First-principles data

1. InAlP2 (space group P-4m2, no. 115), substitutional C impurity at the P site: DFT-r2SCAN Bader charge of the C atom (defect charge -1) -2.17 e